DFT results

DFT-PBE gives c-BP(110) (9.6 Å slab) an electron affinity of 5.08 eV.

PET-MAD-S 1.6 (machine-learned potential) gives W2MoSi5Ge (P1) a bulk modulus of 193 GPa.

DFT (LDA) predicts that rhombohedral GaVC₂(11-20) (R3m, no. 160) (4.9 Å slab) has a calculated band gap of 0.00 eV.

DFT-r2SCAN gives orthorhombic ordered Zr₁.₅Ti₀.₅N(010) (Amm2, no. 38) (11.5 Å slab) a density of states within about 0.2 eV of the Fermi level of 0.751 states/eV per atom.

DFT (LDA) gives a (001)-oriented slab of SnO₂ (thickness: approx. 8 Å) an ionization energy of 6.79 eV.

DFT (LDA) gives bismuth at the niobium position (Bi(Nb)) (site 1 of 2) in trigonal ZrTaNb₂N₄ (P3m1, no. 156) ((0001)-oriented, in-plane biaxial strain of -2.4%, 1 of 8 sites doped) (remark: doubtful) a lattice constant c of 11.31 Å.

DFT-PBEsol gives monoclinic Al₃InP₂AsSb (Pm, no. 6) a mean electron effective mass of 0.15 m_e.

revPBE gives neutral tantalum on the beryllium site (Ta(Be)) (14-fold site) in monoclinic Be₁₂Ta (C2/m, no. 12) (26-atom supercell, Be-rich conditions) (remark: doubtful: it includes the strain energy of another functional's geometry) a formation energy of 3.62 eV.

PBE+D3(BJ) predicts that a two-dimensional crystal of monoclinic VSn₂S₆ (C2/m, no. 12) (1L nanosheet) has a formation energy of -0.52 eV/atom.

DFT-PBE predicts that a two-dimensional crystal of monoclinic VPt₂Se₆ (C2/m, no. 12) (2 layers thick) has a calculated band gap of 0.21 eV.

DFT-PBEsol predicts that rock-salt NbC (Fm-3m, no. 225) has a lattice constant a of 4.447 Å, a density of 7.923 g/cm³, a mean distance to the nearest neighbour of 2.224 Å and a shortest distance between two atoms of 2.224 Å. Experimentally, NbC (Fm-3m) has a = 4.471 Å (before irradiation) and a density of 7.82 g/cm³ (face-centred cubic).

DFT-PBE predicts that manganese at the magnesium position (Mn(Mg)) (4-fold site) in rhombohedral Mg₂AuZnSn₂ (R3m, no. 160) (1 in every 8 substituted) (remark: doubtful: it includes the strain energy of another functional's geometry) has a substitution energy of 1.07 eV.